Simulation summary

Task: estimate the MACE-MPA-0 (machine-learned potential) result for PdAgC2 (#166) (remark: doubtful: it relaxed to a cell whose proportions differ from the given one's by over 8%).
Answer: lowest ω_opt(Γ) (< 0 if imaginary) 61.87 cm^-1